First-principles data

PdPt<sub>2</sub>B [Cmcm]; DFT (r2SCAN); ε<sub>1</sub> at 633 nm -6.7; imaginary part of the dielectric function at 633 nm 21
K<sub>2</sub>TlRhBr<sub>6</sub> [R-3]; r²SCAN+rVV10; occupation n_3p per K atom 6.0; centroid of the occupied K 3p PDOS (E<sub>VBM</sub> = 0) -12.75 eV; occupation n_6s per Tl atom 1.9; centroid of the occupied Tl 6s PDOS (E<sub>VBM</sub> = 0) -3.84 eV; occupation n_6p per Tl atom 0.9; occupation n_4d per Rh atom 7.8
V<sub>8</sub>Au [I4/mmm]; DFT (r2SCAN) (remark: metallic, and in good metals electrons carry most of the heat); Pugh's ductility index (B/G) 3.03; speed of sound (longitudinal) 5.91 km s⁻¹; shear sound velocity 2.83 km s⁻¹; mean sound velocity v<sub>m</sub> 3.18 km s⁻¹; Θ<sub>D</sub> 396 K; minimum lattice thermal conductivity κ<sub>min</sub> 1.1 W/(m·K)
BaWF7 [P21/m]; hybrid DFT (HSE06); max abs(m) in W atomic spheres 0.46 Bohr magnetons
CsRbCaBr<sub>4</sub> [I4mm]; r²SCAN+rVV10; effective hole mass parallel to the ab plane 6.0 m0; m<sub>h</sub>* (∥ c) 2.6 m0
La<sub>2</sub>GeSi<sub>2</sub> [Cmcm]; DFT (r2SCAN); density of states at the Fermi level 0.49 per eV per atom
Ca<sub>2</sub>Pd<sub>4</sub>As<sub>3</sub> [I-4m2]; DFT (r2SCAN); average QTAIM charge of Ca 1.47 e; average QTAIM charge of Pd -0.40 e; average QTAIM charge of As -0.44 e
titanium(III) oxide [Cm]; r²SCAN+U shifted to the HSE06 gap; principal refractive index at 589 nm (26° from a) 2.44; refractive index for 589 nm light polarised at an angle of 26° to the b-axis 2.53; principal index of refraction at λ = 589 nm with vibration direction 14° from c 2.65